Cu (Fm-3m, #225), freestanding 0.72-nm-thick (100)-oriented thin film, 4 atomic planes, ordered array of 7.8 F adatoms per nm² on the upper surface, at 300 K, current flow in the [001] direction by r²SCAN (remark: not checked against measurements) -> ballistic-limit G/W (chemical potential shift Δμ = -0.2 eV) 6.93 G₀/nm, ballistic-limit G/W (chemical potential shift Δμ = -0.1 eV) 6.57 G₀/nm, ballistic-limit G/W (chemical potential shift Δμ = +0.1 eV) 5.22 G₀/nm, ballistic-limit G/W (chemical potential shift Δμ = +0.2 eV) 4.77 G₀/nm
Ir (Fm-3m, #225), freestanding 1.78-nm-thick (111)-oriented thin film, 8 atomic planes, ordered array of 7.8 N adatoms per nm² on the upper surface, at 300 K, current flow in the [1-21] direction by PBEsol + non-self-consistent spin-orbit coupling on rescaled r2SCAN geometries (remark: not checked against measurements) -> ballistic conductance divided by width (Gb/W) 31.4 G₀/nm, G_ballistic/A 1.37 ×10¹⁵ S/m², ratio of ballistic conductance per cross-sectional area to that of the bulk 0.716, CRTA conductivity divided by the bulk value at identical τ 0.529, ballistic conductance normalised by that of the bare film for the same transport direction 0.864
Ru (P63/mmc, #194), freestanding 0.68-nm-thick (11-20)-oriented thin film, 5-layer slab at 300 K, current in the [1-100] direction by PBEsol + non-self-consistent spin-orbit coupling on rescaled r2SCAN geometries (remark: not checked against measurements; functionals differ widely on its moments) -> ballistic conductance divided by width (Gb/W) 6.68 G₀/nm, G_ballistic/A 0.768 ×10¹⁵ S/m², ratio of ballistic conductance per cross-sectional area to that of the bulk 0.545, CRTA conductivity divided by the bulk value at identical τ 0.193
Rh (Fm-3m), free-standing 1.21 nm thick (110) film, 9 atomic layers, 300 K, current along [1-10] by RPBE on rescaled r2SCAN geometries (remark: not checked against measurements; functionals differ widely on its moments) -> ballistic-limit G/W (chemical potential shift Δμ = -0.2 eV) 24.8 G₀/nm, ballistic-limit G/W (chemical potential shift Δμ = -0.1 eV) 25.6 G₀/nm, ballistic-limit G/W (chemical potential shift Δμ = +0.1 eV) 27.0 G₀/nm, ballistic-limit G/W (chemical potential shift Δμ = +0.2 eV) 29.2 G₀/nm
CoSi2 (Fm-3m, #225), freestanding 3.07-nm-thick (111)-oriented thin film, conduction along [10-1] at 300 K, slab of 30 atomic layers cleaved to leave Si 0.77 Å above the underlying Co plane on each face, ordered array of 8.2 O adatoms per nm² on the upper face by PBEsol on rescaled r2SCAN geometries (remark: not checked against measurements) -> ballistic-limit G/W (chemical potential shift Δμ = -0.2 eV) 32.5 G₀/nm, ballistic-limit G/W (chemical potential shift Δμ = -0.1 eV) 31.1 G₀/nm, ballistic-limit G/W (chemical potential shift Δμ = +0.1 eV) 27.9 G₀/nm, ballistic-limit G/W (chemical potential shift Δμ = +0.2 eV) 26.1 G₀/nm
AlRu (Pm-3m, #221), freestanding 3.01-nm-thick (111)-oriented thin film, 35 atomic layers, Al-terminated on both sides, T = 300 K, transport along [10-1] by PBEsol on rescaled r2SCAN geometries (remark: not checked against measurements) -> ballistic conductance divided by width (Gb/W) 34.5 G₀/nm, G_ballistic/A 0.889 ×10¹⁵ S/m², ratio of ballistic conductance per cross-sectional area to that of the bulk 0.648, CRTA conductivity divided by the bulk value at identical τ 0.418
Mo (Im-3m), free-standing 1.1 nm thick (100) film, 7 atomic layers, with 10.1 N atoms/nm² adsorbed in an ordered layer on the top face, 300 K, current along [011] by RPBE on rescaled r2SCAN geometries (remark: not checked against measurements) -> ballistic-limit G/W (chemical potential shift Δμ = -0.2 eV) 11.0 G₀/nm, ballistic-limit G/W (chemical potential shift Δμ = -0.1 eV) 10.9 G₀/nm, ballistic-limit G/W (chemical potential shift Δμ = +0.1 eV) 12.1 G₀/nm, ballistic-limit G/W (chemical potential shift Δμ = +0.2 eV) 11.6 G₀/nm